formula	space group	system	method	remark	result
Al3In	#139	+2% biaxial strain in the (001) plane	LDA	doubtful: the k-mesh, or the interpolation on it, may be too coarse	lowest zone-centre optic mode frequency (negative when imaginary) 126.2 cm⁻¹
BiGaO3	#161	-	MACE-MPA-0 (machine-learned potential)	-	K_0 104 GPa
C2Si5	#160	-	GGA-PBEsol	-	density ρ 2.676 g cm⁻³; mean nearest-neighbour (NN) spacing 2.009 Å; a-axis lattice constant 3.395 Å; lattice parameter c 61.32 Å; mean bond length between the C site and its 4 nearest neighbours 1.989 Å
Cs2AgYF6	#123	P4/mmm order with 33% unlike pairs	HSE	doubtful: it includes the strain energy of another functional's geometry	ΔE vs. Fm-3m order 52.63 meV/atom